First-principles data

Q: What does r²SCAN give for LaEuAu2 (space group P21/m)?
A: The La 5d orbital occupancy per atom is 2.2, the band center ε_5d − EF of occupied La states is -2.28 eV, the La 4f orbital occupancy per atom is 0.2, the band center ε_4f − EF of occupied La states is -2.51 eV, the Eu 5d orbital occupancy per atom is 1.6 and the band center ε_5d − EF of occupied Eu states is -2.59 eV.

Q: What does r²SCAN+rVV10 give for AgPbBr4 (space group P21/c)?
A: The Ag 4d orbital occupancy per atom is 9.7, the band center ε_4d − EF of occupied Ag states is -3.32 eV, the Pb 6s orbital occupancy per atom is 1.9, the band center ε_6s − EF of occupied Pb states is -6.77 eV, the Pb 6p orbital occupancy per atom is 1.4 and the Br 4p orbital occupancy per atom is 5.4.